{"compound": "a-Si21.3O54.7Li24", "method": "r²SCAN+rVV10", "remark": "a learned potential made the glass", "average Li Born effective charge Z* [e]": 1.04, "average O Born effective charge Z* [e]": -1.64, "average Si Born effective charge Z* [e]": 3.03}
{"compound": "amorphous Sb26Ge20Se54", "method": "r²SCAN+rVV10", "remark": "a learned potential made the glass", "harmonic phonon specific heat at 100 K [J g⁻¹ K⁻¹]": 0.206, "harmonic phonon specific heat at 150 K [J g⁻¹ K⁻¹]": 0.241, "harmonic phonon specific heat at 200 K [J g⁻¹ K⁻¹]": 0.256, "harmonic phonon specific heat at 250 K [J g⁻¹ K⁻¹]": 0.264, "harmonic phonon specific heat at 300 K [J g⁻¹ K⁻¹]": 0.269, "harmonic phonon specific heat at 400 K [J g⁻¹ K⁻¹]": 0.274}
{"compound": "a-TiO2", "system": "holes trapped by the film itself, mean of the individual site values", "method": "HSE06 hybrid DFT", "remark": "this method missed its lab check; a learned potential made the glass; only 1 of 6 sites gave a value", "vertical transition level (+2 → +1) relative to the valence band maximum [eV]": 4.04, "vertical charge transition level below the CBM, charge +2 to +1 [eV]": 0.23}
{"compound": "a-Si0.787N0.213:H (11 at.% H, 2.304 g/cm3)", "method": "r²SCAN+rVV10", "remark": "a learned potential made the glass; this method failed its lab check; its conductivities tend to be low", "κAF at 100 K [W/(m K)]": 0.394, "κAF at 150 K [W/(m K)]": 0.536, "κAF at 200 K [W/(m K)]": 0.621, "κAF at 250 K [W/(m K)]": 0.673, "κAF at 400 K [W/(m K)]": 0.745, "κAF at 500 K [W/(m K)]": 0.766}
{"compound": "amorphous germanium-arsenic-tellurium (11 at.% Ge, 40 at.% As and 49 at.% Te)", "method": "r²SCAN+rVV10", "remark": "a learned potential made the glass", "harmonic phonon specific heat at 500 K [J g⁻¹ K⁻¹]": 0.245, "harmonic phonon specific heat at 600 K [J g⁻¹ K⁻¹]": 0.246}
{"compound": "a-Hf21.4Al8.8Zr3.2Sc1.8O64.9", "method": "r²SCAN+rVV10", "remark": "a learned potential made the glass", "mass density ρm [g cm⁻³]": 7.705, "Young's modulus of elasticity [GPa]": 147.783, "average number of nearest neighbors per cation": 6.043, "mean bond length ⟨d⟩ [Å]": 2.056, "ΔE_form [eV per atom]": -3.607}
{"compound": "amorphous silicon-selenium-sulfur (15 at.% Si, 69.7 at.% Se and 15.3 at.% S)", "method": "r²SCAN+D3", "remark": "a learned potential made the glass", "energy of formation per atom [eV per atom]": -0.158}
{"compound": "a-Si0.456C0.544:H (21 at.% H, 2.476 g/cm3)", "method": "r²SCAN with HSE06's shift", "remark": "a learned potential made the glass; this method failed a lab check: refractive index", "refractive index at 633 nm": 2.490}